YHBr3 [P2/c]
functional: HSE
calculated least direct gap: 5.11 eV
calculated band gap with spin-orbit coupling: 5.03 eV

CaCm₂Te₄ [P2/m, #10]
functional: HSE
calculated least direct gap: 1.29 eV
calculated band gap with spin-orbit coupling: 0.98 eV

rossite (CaV₂O₆·4H₂O)
functional: HSE
calculated least direct gap: 4.72 eV
calculated band gap with spin-orbit coupling: 4.58 eV

spinel cadmium thiochromite [Fd3̄m, #227]
functional: HSE
calculated least direct gap: 2.14 eV

IrMnCa₂O₆ [P2₁/m, #11]
functional: HSE
calculated least direct gap: 1.25 eV

GaBiCaO₅ [C2/c, #15]
functional: r²SCAN
calculated least direct gap: 1.74 eV
calculated band gap with spin-orbit coupling: 1.77 eV

C10H13AgO2S2 [P-1]
functional: HSE
calculated least direct gap: 3.75 eV
calculated band gap with spin-orbit coupling: 3.74 eV

C16H10O2S [P-1]
functional: HSE
calculated least direct gap: 2.35 eV
calculated band gap with spin-orbit coupling: 2.34 eV